Computed values

Within optB88-vdW//rev-vdW-DF2, the CH2NH/Mo(111) adsorption system (remark: the same calculation in rev-vdW-DF2 missed its lab check on binding energies) is found to have a harmonic free energy of adsorption at 10 Pa (200 °C) of -1.04 eV, a harmonic free energy of adsorption at 10 Pa (300 °C) of -0.78 eV and a harmonic free energy of adsorption at 10 Pa (400 °C) of -0.52 eV.
SiCl2 adsorbed on Mo/Si-terminated tetragonal MoSi2(110) was studied in optB88-vdW//rev-vdW-DF2 (remark: the same calculation in rev-vdW-DF2 missed its lab check on binding energies), where its harmonic free energy of adsorption at 10 Pa (200 °C) equals -1.06 eV, its harmonic free energy of adsorption at 10 Pa (300 °C) equals -0.80 eV and its harmonic free energy of adsorption at 10 Pa (400 °C) equals -0.55 eV.
Within rev-vdW-DF2, the CH3CH(CH3)CHC(CH3)CH3/Ru(0001) adsorption system (remark: this method missed its lab check on binding energies) is found to have a harmonic free energy of adsorption at 10 Pa (200 °C) of 0.05 eV, a harmonic free energy of adsorption at 10 Pa (300 °C) of 0.35 eV and a harmonic free energy of adsorption at 10 Pa (400 °C) of 0.65 eV.